InGa2AlP4 (P-4m2) (ε_biax = +1% in the (001) plane, all other strains zero) was studied in r2SCAN, where its energy relative to the unstrained structure equals 2.435 meV/atom and its ⟨σ_∥⟩ (tension positive) equals 1.828 GPa. Within MS-PBEl, PdMn7 (Fm-3m) (remark: doubtful) is found to have an atomic volume of 15 Å³/atom. Mg3V2O8 (Cmce) (+3.6% uniaxial strain along [001], other dimensions held) was studied in HSE06, where its computed direct gap E_g,dir equals 4.922 eV. Measurements on unstrained Mg3V2O8 (Cmce) find an optical gap of 3.85 eV (fundamental absorption boundary, optical absorption). Ga4Al3NAs6 (R3m) (in the Ga4Al3NP6 lattice) was studied in HSE06, where its computed direct gap E_g,dir equals 0.623 eV. Within r2SCAN, CaAg2Se2 (P-3m1) (remark: without LO-TO splitting) is found to have a top zone-centre optical mode of 190 cm-1. Sb2ScAlO6 (R3m) was studied in SCAN0, where its computed band gap equals 5.4 eV. B4P3Sb (P3m1) was studied in r2SCAN, where its ρ_calc equals 4.055 g/cm^3, its mean distance to the closest neighbouring atom equals 1.997 Å, its cell parameter a equals 3.322 Å, its lattice parameter c equals 11.05 Å and its average of the 4 shortest interatomic distances from the B site equals 2.050 Å. Within LDA, CdSe (P3221) (on the lattice of HgSe) is found to have a highest Γ-point phonon frequency of the simulation cell of 214.7 cm-1. Within r2SCAN, SrSnSb2O8 (C2/m) is found to have an effective mass of electrons of 0.38 m0. Ba3P2O2Se6 (P-3m1) (+1.5% (0001) biaxial strain) was studied in PBEsol, where its atomic volume equals 27 Å³/atom. Ti2Ru4NiAl3 (P4mm) was studied in PBEsol, where its DOS within ~0.2 eV of E_F equals 0.468 states/eV per atom, its G_VRH equals 105.4 GPa, its Young's modulus E in the Hill approximation equals 271.4 GPa, its c11 equals 364.0 GPa, its c12 equals 139.0 GPa and its c13 equals 135.2 GPa. Within HSE06, NbAg4 (I4/m) (-2% biaxial strain in the (001) plane) is found to have an atomic volume of 17 Å³/atom.